Computed values

[PBEsol] O4 Sc1 V1 [#13]: polycrystalline shear wave velocity = 3.577 km/s, Debye temperature ΘD from the average sound velocity = 554.5 K
[rSCAN] LiNbPtCd [F-43m]: average volume per atom = 16.0 Å³/atom
[mTASK] CsCl-type CoFe, -1% (111) biaxial strain: magnetization M = 2.47 μB/atom; vs expt.: unstrained CoFe (Pm-3m): saturation moment per atom = 2.42 μB (ordered alloy)
[WC] Cu2 Mg1 Ta1 [#123]: theoretical band gap Eg = 0.00 eV
[M06-SX] Au1 Ca1 Ge1 [#187], in the BaAuGe lattice: theoretical band gap Eg = 0.00 eV
[HSE06+D3] Br1 O1 Sr1 [#12]: average volume per atom = 25.2 Å³/atom
[rVV10] Hf3S2Se2Te2 [P3m1], -1.5% biaxial strain in the (0001) plane (remark: without LO-TO splitting): highest Γ-point phonon frequency = 288 cm-1
[SevenNet-l3i5 (machine-learned potential)] Sc4 Zr1 [#87]: C44 = 30.97 GPa, Voigt-Reuss-Hill Poisson ratio ν_VRH = 0.325, longitudinal sound velocity vl (polycrystalline) = 5.137 km/s, polycrystalline shear wave velocity = 2.616 km/s, Debye temperature ΘD from the average sound velocity = 302.4 K
[r²SCAN] Pt2PdGa [Fmmm]: D(E) averaged from about 0.2 eV below to about 0.2 eV above EF = 0.558 states/eV per atom
[PBEsol] Al3 Si2 Ti3 Zn1 [#189]: formation enthalpy = -0.45 eV atom⁻¹
[PBEsol] As1 In2 P1 [#160], +1% (0001) biaxial strain (remark: without LO-TO splitting): highest Γ-point phonon frequency = 315 cm-1
[MACE-MPA-0 (machine-learned potential)] Cu3Au-type Au3Li: formation enthalpy = -0.36 eV atom⁻¹
[HISS] As1 S2 Sc1 [#15]: D(E) averaged from about 0.2 eV below to about 0.2 eV above EF = 0.225 states/eV per atom
[r²SCAN] SnPb2Si [R3m]: formation enthalpy = 0.29 eV atom⁻¹
[PBEsol] Ge6 Si1 Sn1 [#156], at 1.5 gigapascals: average volume per atom = 23.3 Å³/atom
[TASK] AlInGa2As3Sb [Amm2], +4.5% biaxial strain in the (001) plane, other dimensions held: theoretical Eg^dir = 0.227 eV